Within ωB97M-V without VV10//ωB97X-D3(BJ), gaseous AlF3(C2H4) (name: (ethylene)trifluoroaluminium) (remark: not checked against measurements) is found to have an orientationally averaged static electronic polarizability of 6.89 Å³.

gaseous NiI (name: nickel monoiodide) was studied in ωB97M-V without VV10//ωB97X-D3(BJ) (remark: not checked against measurements), where its orientationally averaged static electronic polarizability equals 9.59 Å³.

gaseous WFCl2 (name: dichlorofluorotungsten) was studied in ωB97M-V without VV10//ωB97X-D3(BJ) (remark: not checked against measurements), where its orientationally averaged static electronic polarizability equals 10.1 Å³.

Within ωB97M-V without VV10//ωB97X-D3(BJ), gaseous VOF2 (name: difluorooxovanadium) (remark: not checked against measurements) is found to have an orientationally averaged static electronic polarizability of 4.86 Å³.

Within ωB97M-V without VV10//ωB97X-D3(BJ), gaseous TiCp(NH2)3 (name: triamido(cyclopentadienyl)titanium) (remark: not checked against measurements) is found to have an orientationally averaged static electronic polarizability of 17.6 Å³.

gaseous SnClI2 (name: chlorodiiodotin) was studied in ωB97M-V without VV10//ωB97X-D3(BJ) (remark: not checked against measurements), where its orientationally averaged static electronic polarizability equals 19.7 Å³.

Within ωB97M-V without VV10//ωB97X-D3(BJ), gaseous Mo(PF3)3 (name: tris(trifluorophosphine)molybdenum) (remark: not checked against measurements) is found to have an orientationally averaged static electronic polarizability of 16.3 Å³.

Within ωB97M-V without VV10//ωB97X-D3(BJ), gaseous Zr(vinyl)(OMe)3 (name: trimethoxo(vinyl)zirconium) (remark: not checked against measurements) is found to have an orientationally averaged static electronic polarizability of 18.3 Å³.

Within ωB97M-V without VV10//ωB97X-D3(BJ), gaseous SiF(NMe2)3 (name: tris(dimethylamino)fluorosilane) (remark: not checked against measurements) is found to have an orientationally averaged static electronic polarizability of 18.5 Å³.

Within ωB97M-V without VV10//ωB97X-D3(BJ), gaseous CaMe (name: methylcalcium) (remark: not checked against measurements) is found to have an orientationally averaged static electronic polarizability of 21.6 Å³.

gaseous RuO2H (name: hydridodioxoruthenium) was studied in ωB97M-V without VV10//ωB97X-D3(BJ) (remark: not checked against measurements), where its orientationally averaged static electronic polarizability equals 6.38 Å³.

Within ωB97M-V without VV10//ωB97X-D3(BJ), gaseous Si(OMe)(OEt) (name: ethoxo(methoxo)silicon) (remark: not checked against measurements) is found to have an orientationally averaged static electronic polarizability of 11.4 Å³.

Within ωB97M-V without VV10//ωB97X-D3(BJ), gaseous Ge(dmamp) (name: (1-dimethylamino-2-methyl-2-propoxo)germanium) (remark: not checked against measurements) is found to have an orientationally averaged static electronic polarizability of 18.9 Å³.

gaseous V(OiPr)2 (name: diisopropoxovanadium) was studied in ωB97M-V without VV10//ωB97X-D3(BJ) (remark: not checked against measurements), where its orientationally averaged static electronic polarizability equals 18.7 Å³.

gaseous SiF2(NH3) (name: amminedifluorosilicon) was studied in ωB97M-V without VV10//ωB97X-D3(BJ) (remark: not checked against measurements), where its orientationally averaged static electronic polarizability equals 6.85 Å³.

Within ωB97M-V without VV10//ωB97X-D3(BJ), gaseous TeH(NMe2) (name: (dimethylamido)hydridotellurium) (remark: not checked against measurements) is found to have an orientationally averaged static electronic polarizability of 11.4 Å³.

gaseous LaF (name: lanthanum monofluoride) was studied in ωB97M-V without VV10//ωB97X-D3(BJ) (remark: not checked against measurements; spin-contaminated), where its orientationally averaged static electronic polarizability equals 24.7 Å³.

Within ωB97M-V without VV10//ωB97X-D3(BJ), gaseous InMe2(OCH2CF3) (name: dimethyl(2,2,2-trifluoroethoxo)indium) (remark: not checked against measurements) is found to have an orientationally averaged static electronic polarizability of 13.7 Å³.

Within ωB97M-V without VV10//ωB97X-D3(BJ), gaseous SiH3(Me-amd) (name: (N,N'-dimethylacetamidinato)silane) (remark: not checked against measurements) is found to have an orientationally averaged static electronic polarizability of 14.2 Å³.

Within ωB97M-V without VV10//ωB97X-D3(BJ), gaseous AlOCl2 (name: dichlorooxoaluminium) (remark: not checked against measurements) is found to have an orientationally averaged static electronic polarizability of 7.82 Å³.

gaseous SiF2I2 (name: difluorodiiodosilane) was studied in ωB97M-V without VV10//ωB97X-D3(BJ) (remark: not checked against measurements), where its orientationally averaged static electronic polarizability equals 13.5 Å³.

gaseous OsOCl4 (name: tetrachlorooxoosmium) was studied in ωB97M-V without VV10//ωB97X-D3(BJ) (remark: not checked against measurements), where its orientationally averaged static electronic polarizability equals 15.2 Å³.

gaseous YCl3(PH3) (name: trichloro(phosphine)yttrium) was studied in ωB97M-V without VV10//ωB97X-D3(BJ) (remark: not checked against measurements), where its orientationally averaged static electronic polarizability equals 16.0 Å³.

Within ωB97M-V without VV10//ωB97X-D3(BJ), gaseous InHEt2 (name: diethylhydridoindium) (remark: not checked against measurements) is found to have an orientationally averaged static electronic polarizability of 13.5 Å³.

Within ωB97M-V without VV10//ωB97X-D3(BJ), gaseous Ge(OH)2 (name: dihydroxogermanium) (remark: not checked against measurements) is found to have an orientationally averaged static electronic polarizability of 6.01 Å³.

gaseous SnH3(OiPr) (name: trihydrido(isopropoxo)tin) was studied in ωB97M-V without VV10//ωB97X-D3(BJ) (remark: not checked against measurements), where its orientationally averaged static electronic polarizability equals 12.4 Å³.

gaseous ZrCl3(NCO) (name: trichloro(isocyanato)zirconium) was studied in ωB97M-V without VV10//ωB97X-D3(BJ) (remark: not checked against measurements), where its orientationally averaged static electronic polarizability equals 15.9 Å³.

Within ωB97M-V without VV10//ωB97X-D3(BJ), gaseous Ta(NEt)H3 (name: (ethylimido)trihydridotantalum) (remark: not checked against measurements) is found to have an orientationally averaged static electronic polarizability of 12.0 Å³.

Within ωB97M-V without VV10//ωB97X-D3(BJ), gaseous Si(SiH3)2 (name: bis(silyl)silicon) (remark: not checked against measurements) is found to have an orientationally averaged static electronic polarizability of 14.6 Å³.

Within ωB97M-V without VV10//ωB97X-D3(BJ), gaseous GeCl3(SMe) (name: trichloro(methanethiolato)germane) (remark: not checked against measurements) is found to have an orientationally averaged static electronic polarizability of 15.6 Å³.

gaseous Fe(CO)2(NO) (name: dicarbonyl(nitrosyl)iron) was studied in ωB97M-V without VV10//ωB97X-D3(BJ) (remark: not checked against measurements; spin-contaminated), where its orientationally averaged static electronic polarizability equals 12.5 Å³.

gaseous HfCp2Cl (name: chlorobis(cyclopentadienyl)hafnium) was studied in ωB97M-V without VV10//ωB97X-D3(BJ) (remark: not checked against measurements), where its orientationally averaged static electronic polarizability equals 22.7 Å³.